First-principles data

Compound & Case & Theory & Remark & log10 of the frequency factor for reaction of the adsorbed molecule in s⁻¹ at 400 °C & Common logarithm of the forward reaction rate coefficient (per second, from the adsorbed state) at 400 °C \\
\hline
Mo (110), bare & reaction TaCl5 → TaCl4* + Cl* at a full inhibitor layer of butanethiol (bound by BuSH → C4H9S* + ½ H2; 5.9 per nm²), less one molecule per cell,, 1.54 nm² supercell, gas pressure 10 Pa & transition-state theory on r2SCAN+rVV10 & not checked against measurements; from a constrained structure, not a true saddle; the adsorbed precursor is ionized, so this holds only at about one per cell; the top may be a constrained point on the way into the layer; with estimated vibrations & 12.2 & 7.2 \\